1. tetragonal lead titanium oxide [P4mm]: G0W0@r²SCAN Nv*K* (electrons, G_0W_0) 3.7, G0W0 electron effective mass along the lightest direction 0.74 mₑ, me* (G0W0, heaviest direction) 22.49 mₑ, assured G₀W₀ conduction-band complexity factor 3.7, assured m*_DOS,e (G₀W₀) 2.59 mₑ
2. Ag2ZnSiS4 [Pc]: G0W0@r²SCAN Nv*K* (electrons, G_0W_0) 1, G0W0 electron effective mass along the lightest direction 0.20 mₑ, me* (G0W0, heaviest direction) 0.24 mₑ, assured G₀W₀ conduction-band complexity factor 1, assured m*_DOS,e (G₀W₀) 0.21 mₑ
3. tetragonal barium titanium oxide [P4mm]: G0W0@r²SCAN Nv*K* (electrons, G_0W_0) 2.9, G0W0 electron effective mass along the lightest direction 0.49 mₑ, me* (G0W0, heaviest direction) 11.48 mₑ, assured G₀W₀ conduction-band complexity factor 2.5, assured m*_DOS,e (G₀W₀) 1.30 mₑ
4. wolframite-type scandium orthotantalate: G0W0@r²SCAN Nv*K* (electrons, G_0W_0) 3.1, G0W0 electron effective mass along the lightest direction 1.95 mₑ, me* (G0W0, heaviest direction) 2.94 mₑ, assured G₀W₀ conduction-band complexity factor 2, assured m*_DOS,e (G₀W₀) 2.54 mₑ
5. Cd3TeSe2 [Fdd2]: G0W0@r²SCAN Nv*K* (electrons, G_0W_0) 0.9, G0W0 electron effective mass along the lightest direction 0.11 mₑ, me* (G0W0, heaviest direction) 0.11 mₑ, assured G₀W₀ conduction-band complexity factor 0.9, assured m*_DOS,e (G₀W₀) 0.11 mₑ
6. Ba3TiO5 [I4/mcm]: G0W0@r²SCAN Nv*K* (electrons, G_0W_0) 1, G0W0 electron effective mass along the lightest direction 0.94 mₑ, me* (G0W0, heaviest direction) 1.61 mₑ, assured G₀W₀ conduction-band complexity factor 0.9, assured m*_DOS,e (G₀W₀) 1.23 mₑ
7. MgZnSi2P4 [I-4]: G0W0@r²SCAN Nv*K* (electrons, G_0W_0) 1, G0W0 electron effective mass along the lightest direction 0.32 mₑ, me* (G0W0, heaviest direction) 0.64 mₑ, assured G₀W₀ conduction-band complexity factor 1, assured m*_DOS,e (G₀W₀) 0.39 mₑ
8. BaZr(BO3)2 [R-3c]: G0W0@r²SCAN Nv*K* (electrons, G_0W_0) 1.2, G0W0 electron effective mass along the lightest direction 1.06 mₑ, me* (G0W0, heaviest direction) 3.41 mₑ, assured G₀W₀ conduction-band complexity factor 1.2, assured m*_DOS,e (G₀W₀) 1.57 mₑ
9. K2Zn3SiAs4 [C222]: G0W0@r²SCAN Nv*K* (electrons, G_0W_0) 1.6, G0W0 electron effective mass along the lightest direction 0.18 mₑ, me* (G0W0, heaviest direction) 1.91 mₑ, assured G₀W₀ conduction-band complexity factor 1.6, assured m*_DOS,e (G₀W₀) 0.36 mₑ
10. Ti3Sn7O20 [Cmmm]: G0W0@r²SCAN Nv*K* (electrons, G_0W_0) 1, G0W0 electron effective mass along the lightest direction 1.35 mₑ, me* (G0W0, heaviest direction) 2.76 mₑ, assured G₀W₀ conduction-band complexity factor 0.9, assured m*_DOS,e (G₀W₀) 1.46 mₑ
11. NbO(AsO4) [P4/n]: G0W0@r²SCAN Nv*K* (electrons, G_0W_0) 1.6, G0W0 electron effective mass along the lightest direction 0.64 mₑ, me* (G0W0, heaviest direction) 6.04 mₑ, assured G₀W₀ conduction-band complexity factor 1.6, assured m*_DOS,e (G₀W₀) 1.27 mₑ
12. AgZnInSe3 [Cm]: G0W0@r²SCAN Nv*K* (electrons, G_0W_0) 0.9, G0W0 electron effective mass along the lightest direction 0.10 mₑ, me* (G0W0, heaviest direction) 0.12 mₑ, assured G₀W₀ conduction-band complexity factor 0.9, assured m*_DOS,e (G₀W₀) 0.10 mₑ
13. Sr6Nb2O11 [P1]: G0W0@r²SCAN Nv*K* (electrons, G_0W_0) 0.9, G0W0 electron effective mass along the lightest direction 0.89 mₑ, me* (G0W0, heaviest direction) 1.33 mₑ, assured G₀W₀ conduction-band complexity factor 0.9, assured m*_DOS,e (G₀W₀) 1.02 mₑ
14. InSbSe3 [Pnma]: G0W0@r²SCAN Nv*K* (electrons, G_0W_0) 2.9, G0W0 electron effective mass along the lightest direction 0.19 mₑ, me* (G0W0, heaviest direction) 1.25 mₑ, assured G₀W₀ conduction-band complexity factor 2.9, assured m*_DOS,e (G₀W₀) 0.78 mₑ